Simulation summary

According to r2SCAN+rVV10, ZrSiTe₄ [Cmc2₁, no. 36] has a Zr phonon band center of 174 cm^-1, a Si phonon band center of 276 cm^-1 and a Te phonon band center of 105 cm^-1.

According to r2SCAN and r2SCAN+rVV10, CuMgInTe₃ [Cm, no. 8] (remark: signs depend on the cell's orientation) has an electronic contribution to the Pockels coefficient r23 of -5.18 pm/V, an electronic contribution to the Pockels coefficient r42 of -5.01 pm/V, an electronic contribution to the Pockels coefficient r11 of -4.72 pm/V, an electronic contribution to the Pockels coefficient r21 of 4.39 pm/V, an electronic contribution to the Pockels coefficient r62 of 4.33 pm/V and an electronic contribution to the Pockels coefficient r31 of 2.97 pm/V.